Task: estimate the DFT (LDA) result for a single layer of SnS-type SnS (at +2% strain along the zigzag axis with the other axis held, in a form that is relaxed from a start with the two planes slid opposite ways, and the metals close together between the chalcogens, on the polar form's lattice) (remark: not checked against measurements; the polar form has no barrier to reversal).
Answer: energy difference ΔE relative to the polar phase 485.42 meV per 4-atom cell

Task: estimate the r2SCAN+rVV10 result for monolayer PbSnSSe adopting the SnS structure, with Sn and S located above Pb and Se (in a form that is relaxed from a start with the two planes slid opposite ways, and the metals close together between the chalcogens, on the polar form's lattice) (remark: not checked against measurements).
Answer: energy difference ΔE relative to the polar phase 413.96 meV per 4-atom cell

Q: What does DFT-PBEsol give for Janus monolayer SnGeTe2 of SnS type with Ge–Te in the top sublayer and Sn–Te in the bottom sublayer (in a form with no polar shift, on the polar form's lattice) (remark: not checked against measurements)?
A: The energy difference ΔE relative to the polar phase is 26.38 meV per 4-atom cell.

Task: estimate the DFT-r2SCAN result for an SnS-type monolayer of Sn2SSe (Sn and S above, Sn and Se below) (in a form with no polar shift, on its own relaxed lattice) (remark: not checked against measurements).
Answer: energy difference ΔE relative to the polar phase 86.88 meV per 4-atom cell

Q: What does DFT-r2SCAN give for an SnS-type monolayer of Sn2STe (Sn and S above, Sn and Te below) (in a form with no polar shift, on the polar form's lattice) (remark: not checked against measurements; the gap closes away from the polar form, so it's sensitive to the k-mesh)?
A: The energy difference ΔE relative to the polar phase is 352.15 meV per 4-atom cell.

Task: estimate the r2SCAN+rVV10 result for an SnS-type monolayer of Si2SSe (Si and S above, Si and Se below) (in a form with no polar shift, on its own relaxed lattice) (remark: not checked against measurements; the gap closes away from the polar form, so it's sensitive to the k-mesh; the gap closes, so it's sensitive to the k-mesh).
Answer: energy difference ΔE relative to the polar phase 407.12 meV per 4-atom cell

Task: estimate the DFT-PBEsol result for SnS-structured monolayer GeSe (at +4% strain along the zigzag axis with the other axis held, in a form that is relaxed from a start with the two planes slid opposite ways, and the metals close together between the chalcogens, on the polar form's lattice) (remark: not checked against measurements; the gap closes, so it's sensitive to the k-mesh).
Answer: energy difference ΔE relative to the polar phase 212.24 meV per 4-atom cell

Task: estimate the DFT-r2SCAN result for an SnS-type monolayer of SnGeSSe (Ge and S above, Sn and Se below) (in a form with no polar shift, on its own relaxed lattice) (remark: not checked against measurements).
Answer: energy difference ΔE relative to the polar phase 289.21 meV per 4-atom cell

Task: estimate the DFT-PBEsol result for monolayer SiGeSeTe adopting the SnS structure, with Si and Se located above Ge and Te (in a form with the polar displacement turned along the zigzag axis, on the polar form's lattice) (remark: not checked against measurements; the gap closes away from the polar form, so it's sensitive to the k-mesh; the gap closes, so it's sensitive to the k-mesh).
Answer: energy difference ΔE relative to the polar phase 78.63 meV per 4-atom cell

Task: estimate the r2SCAN+rVV10 result for SnS-structured monolayer GeS (in a form that is relaxed from a start with the two planes slid opposite ways, and the metals close together between the chalcogens, on the polar form's lattice) (remark: not checked against measurements).
Answer: energy difference ΔE relative to the polar phase 54.77 meV per 4-atom cell

Task: estimate the DFT (LDA) result for an SnS-type monolayer of Sn2SeTe (Sn and Se above, Sn and Te below) (in a form with no polar shift, on its own relaxed lattice) (remark: not checked against measurements).
Answer: energy difference ΔE relative to the polar phase 8.26 meV per 4-atom cell